monoclinic Li₂ErCuBr₆ (space group #5); PBEsol; maximum longitudinal piezoelectric stress coefficient 0.42 C/m²; piezoelectric d coefficient for hydrostatic loading 21.9 pC/N; maximum thickness-extensional electromechanical coupling k_t² 14.7 %; algebraically smallest principal piezoelectric strain constant under a polar-axis field -12.14 pC/N
enargite-type Cu₃PS₄; PBEsol; maximum longitudinal piezoelectric stress coefficient 0.20 C/m²; highest longitudinal piezoelectric charge constant 1.6 pC/N; g33,max 15.1 mV m/N; highest piezoelectric charge constant in shear 2.0 pC/N; piezoelectric d coefficient for hydrostatic loading 0.1 pC/N; maximum thickness-extensional electromechanical coupling k_t² 0.2 %